LAK on r2SCAN geometries predicts that a Ga atom (bonded to 4 O at 1.82 to 1.98 Å) in a-InGaZnO4 (low density, 4.75 g/cc) (defect-free, quenched sample 2) (remark: such values missed their lab check; a learned potential made the glass) has a ⁷¹Ga quadrupolar coupling constant C_Q of 26.9 MHz.
r²SCAN predicts that a Ga atom (bonded to 6 O at 1.91 to 2.25 Å) in am-Ga2O3 (defect-free, quenched sample 2) (remark: such values missed their lab check; a learned potential made the glass) has a ⁷¹Ga quadrupolar coupling constant C_Q of 17.2 MHz and an asymmetry parameter η of the electric field gradient tensor of 0.55.